hexagonal C2SbTeZr4 (P-6m2); PET-OMat-S (machine-learned potential); lowest optical-branch frequency at the BZ center (negative for an imaginary mode): 82.31 cm⁻¹
monoclinic Ba2Cu2STe2 (C2/m); r2SCAN; conduction-band effective mass: 0.50 m_e
monoclinic Al4AsBi2Sb (P2/m), external pressure of 0.5 GPa; PBEsol; calculated E_g: 0.00 eV
cubic Al2HfRu (F-43m); LDA; bulk modulus: 174 GPa
triclinic BrI7O2W2 (P1); LDA (remark: doubtful: it includes the strain energy of another functional's geometry); ΔE_f: -1.02 eV per atom
SrCa3S4 (P4/mmm), +0.75% uniaxial strain along [110]; PBEsol; lowest optical-branch frequency at the BZ center (negative for an imaginary mode): 72.51 cm⁻¹; average high-frequency dielectric constant: 5.099; long-wavelength index of refraction (isotropic average): 2.258
rhombohedral BaF6Ir (R-3m), (11-20) in-plane biaxial strain of -0.75%; r2SCAN (remark: doubtful: the cells may be in different spin or electronic states, so their differences needn't come from the stated change); maximum spin magnetic moment on a single atom: 0.597 Bohr magnetons; strain energy E_s: -14.90 meV atom⁻¹; average in-plane normal stress (+ tensile, − compressive): -0.662 GPa
monoclinic O4ScY (Cm); LDA; calculated minimum direct band gap: 3.680 eV
cubic BO6RuSr2 (Fm-3m); SevenNet-0 (machine-learned potential) (remark: not the ground state); V/N: 10.8 A^3/atom
hexagonal AlNbNi6 (P-6m2); r2SCAN; ΔE_f: -0.32 eV per atom
cubic AlCdIrTi (F-43m); r2SCAN; density ρ: 10.03 g/cm^3; mean nearest-neighbour (NN) spacing: 2.732 Å; a-axis length: 6.310 Å; average of the 8 shortest interatomic distances from the Cd site: 2.732 Å
tetragonal Au2CdZn (P4/mmm); LDA (remark: doubtful); average Fermi velocity: 13.15 10⁵ m/s
Al3B2NP4 (R3m), on the lattice of Ga3B2NP4; r2SCAN; mean nearest-neighbour (NN) spacing: 2.016 Å; average first-shell bond length around the Al site: 2.148 Å
Li2O (Fm-3m), +1.5% uniaxial strain along [001]; PET-OMAD-S (machine-learned potential); lowest optical-branch frequency at the BZ center (negative for an imaginary mode): 431.6 cm⁻¹
Pd2Ni2GeSi (P4mm); r²SCAN+rVV10; calculated E_g: 0.00 eV
La2Ru2GeSi (P4mm), at 8 GPa; LDA; density of states within about 0.2 eV of the Fermi energy: 0.740 states/eV per atom
tetragonal Al2PdPt (P4/mmm); PBEsol; lowest optical-branch frequency at the BZ center (negative for an imaginary mode): 75.25 cm⁻¹
orthorhombic Ge2O8SiSn (Imm2); PBEsol; static dielectric constant: 15.6
monoclinic Bi4CaO8Sr (Cm), (100) in-plane biaxial strain of +2.4%; r²SCAN+D4; strain energy E_s: 5.788 meV atom⁻¹; average in-plane normal stress (+ tensile, − compressive): 2.153 GPa
hexagonal AlGaN2Ti4 (P-6m2); PBEsol; ΔE_f: -1.32 eV per atom
cubic IrMgNiZr (F-43m); HSE06; ΔE_f: -0.62 eV per atom
Hf2Mo (Cmcm), +2% uniaxial strain along [010], other dimensions held; MACE-MPA-0 (machine-learned potential); strain energy E_s: 5.035 meV atom⁻¹; tension-positive uniaxial stress: 4.016 GPa
tetragonal AlPdRh2 (P4/mmm), constrained to the Rh2CuAl lattice; r2SCAN; lowest optical-branch frequency at the BZ center (negative for an imaginary mode): 54.70 cm⁻¹
orthorhombic Ag2HfSeTe2 (Cmc2_1); r2SCAN (remark: without LO-TO splitting); ω_max(Γ): 224 cm⁻¹
tetragonal RuTaTiW (P4mm); r2SCAN; basal-plane ρ_e-ph at 300 K: 9.020 micro-ohm cm; ρ_c (phonon-limited, 300 K): 12.45 micro-ohm cm; λ: 0.301; electron mean free path λ (300 K): 12.22 nm
SnSi7 (R3m); PBEsol; V/N: 21.6 A^3/atom
Zr2ZnIn (I4/mmm); MACE-MPA-0 (machine-learned potential); V/N: 20.4 A^3/atom
hexagonal BaRbSb (P6_3/mmc); AM05; V/N: 39.6 A^3/atom
N2H8AtCl (F-43m), at 3 GPa; r2SCAN; V/N: 10.9 A^3/atom
TiZn2Si (P4/mmm), -1% biaxial strain in the (001) plane; MACE-MPA-0 (machine-learned potential) (remark: without LO-TO splitting); ω_max(Γ): 319 cm⁻¹
rhombohedral Cu2LaMg (R-3m); r2SCAN; resistivity ρ at 300 K: 26.5 micro-ohm cm
monoclinic Cs2I4InNa (P2/m), (001) in-plane biaxial strain of +1%; LDA; V/N: 43.4 A^3/atom